{"formula": "α-cristobalite SiO2(101) with 4.9 single silanols per nm²", "case": "band of the Si-I stretch of I bonded to Si (mixed with the skeletal bend at SiH2 bonded to I and O; one mode per cell) at the reacting site after the step O-H* + SiH2I2 → O-SiH2I* + HI, 1.6 nm² cell", "xc": "rev-vdW-DF2", "remark": "not checked against measurements; the product may have lower forms; less sure, as it couples to atoms that were held", "IR band intensity per simulation cell (electric field along the surface normal) [km/mol]": 4.0}
{"formula": "H-saturated Si(100)-2×1 (two H per dimer, one on each Si)", "case": "band of the rock of CH3 bonded to C (mixed with the C-C stretch of CH3 bonded to C; N-C stretch of CH3 bonded to N; the 3rd highest in wavenumber of 4 such; one mode per cell) at the reacting site after the step Si-H* + Hf(NEtMe)4 → Si-Hf(NEtMe)3* + HNEtMe, supercell cross-section 1.2 nm²", "xc": "r2SCAN+rVV10", "remark": "not checked against measurements; this method's intensities are noisy on Si and Ge, and weak ones by twofold or more; the product may have lower forms", "IR band intensity per simulation cell (electric field along the surface normal) [km/mol]": 0.5}
{"formula": "β-Si3N4(0001) with 6.0 NH2/nm² and 6.0 NH/nm²", "case": "band of the symmetric C-H stretch of CH3 bonded to N (mixed with the C-H stretch of CH2 bonded to C and N; one mode per cell) at the reacting site after the step N-H* + Hf(NEtMe)4 → N-Hf(NEtMe)3* + HNEtMe, supercell cross-section 1.5 nm²", "xc": "r2SCAN+rVV10", "remark": "not checked against measurements; the product may have lower forms", "IR band intensity per simulation cell (electric field along the surface normal) [km/mol]": 97}
{"formula": "hydroxylated α-Al2O3(0001), with 15.3 bridging OH per nm²", "case": "band of the Mo-O stretch of O bonded to Mo (one mode per cell) at the reacting site after the step O-H* + MoOCl4 → O-MoOCl3* + HCl, 1.4 nm² cell", "xc": "rev-vdW-DF2", "remark": "not checked against measurements; the product may have lower forms", "IR band intensity per simulation cell (electric field along the surface normal) [km/mol]": 5.4}
{"formula": "Ge(100)-(2×1), with one H on each dimer atom", "case": "band of the Ge-H stretch of GeH bonded to three Ge (5 modes per cell) at the reacting site before the step Ge-H* + Hf(NEtMe)4 → Ge-Hf(NEtMe)3* + HNEtMe, 1.3 nm² cell", "xc": "r2SCAN+rVV10", "remark": "not checked against measurements; this method's intensities are noisy on Si and Ge, and weak ones by twofold or more", "IR band intensity per simulation cell (electric field along the surface normal) [km/mol]": 140}